* RhKSe2 (No. 160): TASK hole effective mass m_h* harmonically averaged over directions 1.320 m0
* Sc4N2O3 (C2/m): PBEsol (remark: doubtful) hole effective mass m_h* harmonically averaged over directions 2.635 m0
* SrBi2S4 (R-3m): GAM hole effective mass m_h* harmonically averaged over directions 1.007 m0
* AlScO3 (No. 11): AM05 (remark: doubtful) hole effective mass m_h* harmonically averaged over directions 2.244 m0
* LiK3Cs2F6 (No. 5): MS0 (remark: doubtful) hole effective mass m_h* harmonically averaged over directions 3.480 m0
* Mg2ZnCdTe4 (I-4): r²SCAN+D3(BJ) hole effective mass m_h* harmonically averaged over directions 0.347 m0
* Cu2GaTlS4 (I-42m): MVS hole effective mass m_h* harmonically averaged over directions 0.300 m0
* Al4PAs2Sb (No. 111): GAM hole effective mass m_h* harmonically averaged over directions 0.236 m0, shear modulus (VRH average) 40.59 GPa, VRH-averaged elastic modulus E 99.58 GPa, elastic constant C11 99.62 GPa, elastic constant C12 41.04 GPa
* IrAlF6 (No. 148): LDA (remark: doubtful) hole effective mass m_h* harmonically averaged over directions 6.547 m0
* Mg6ZnO7 (I4/mmm): mBJ hole effective mass m_h* harmonically averaged over directions 0.972 m0
* SnInPSe (P3m1): r²SCAN+rVV10 hole effective mass m_h* harmonically averaged over directions 0.160 m0
* SnCd2SiP4 (No. 82): r2SCAN hole effective mass m_h* harmonically averaged over directions 0.319 m0
* InAl3Ba2O8 (No. 143): PBEsol+D3(BJ) (remark: doubtful) hole effective mass m_h* harmonically averaged over directions 2.540 m0
* AuMgCsS2 (No. 67): r2SCAN (remark: doubtful) hole effective mass m_h* harmonically averaged over directions 0.510 m0
* Zn2Pb2CdSe5 (No. 160): LDA hole effective mass m_h* harmonically averaged over directions 0.554 m0
* IrKTe2 (No. 164): optB88-vdW hole effective mass m_h* harmonically averaged over directions 1.274 m0, shear modulus (VRH average) 28.47 GPa, VRH-averaged elastic modulus E 71.88 GPa, elastic constant C11 104.0 GPa, elastic constant C12 37.80 GPa
* CdSrBaB2O6 (No. 8): r2SCAN (remark: doubtful) hole effective mass m_h* harmonically averaged over directions 1.445 m0
* Sc5InYN7 (R3m): r2SCAN hole effective mass m_h* harmonically averaged over directions 0.406 m0
* CdNaRbTe2 (No. 119): r²SCAN+D4 hole effective mass m_h* harmonically averaged over directions 0.467 m0
* InHgMoF6 (No. 149): r2SCAN hole effective mass m_h* harmonically averaged over directions 2.030 m0
* K2H6SiO6 (No. 148): PBEsol (remark: doubtful) hole effective mass m_h* harmonically averaged over directions 4.595 m0
* Zn6S2Te3Se (Cm): LDA hole effective mass m_h* harmonically averaged over directions 0.186 m0
* Ra4TeSeF4 (No. 65): r²SCAN+rVV10 (remark: doubtful) hole effective mass m_h* harmonically averaged over directions 0.992 m0
* Li2HfCl6 (R-3): optB88-vdW hole effective mass m_h* harmonically averaged over directions 1.203 m0, shear modulus (VRH average) 12.47 GPa, VRH-averaged elastic modulus E 31.26 GPa, elastic constant C11 51.99 GPa, elastic constant C12 14.60 GPa
* SnSi4C5 (No. 160): r2SCAN hole effective mass m_h* harmonically averaged over directions 0.582 m0
* AlGaInBAs4 (No. 82): r2SCAN hole effective mass m_h* harmonically averaged over directions 0.168 m0
* CdMgB4C4 (No. 10): r2SCAN hole effective mass m_h* harmonically averaged over directions 0.931 m0
* ZnCu2I2Cl2 (No. 35): GFN1-xTB (tight binding) hole effective mass m_h* harmonically averaged over directions 1.135 m0, shear modulus (VRH average) 12.14 GPa, VRH-averaged elastic modulus E 32.27 GPa, highest Γ-point phonon frequency of the simulation cell 232.8 cm^-1, mixing enthalpy with respect to P-42m Cu2ZnI4 and P-42m Cu2ZnCl4 -21.06 meV per atom, Hill-averaged Poisson ratio 0.329
* ZnMgSe2 (No. 160): GLLB-SC hole effective mass m_h* harmonically averaged over directions 0.389 m0
* PbSn3CaS5 (No. 44): r²SCAN+rVV10 (remark: doubtful: the gap is so narrow that the bands may be inverted) hole effective mass m_h* harmonically averaged over directions 0.151 m0
* RhGaLi2O4 (No. 10): N12 hole effective mass m_h* harmonically averaged over directions 2.080 m0
* PtZr2S6 (No. 164): LDA hole effective mass m_h* harmonically averaged over directions 1.055 m0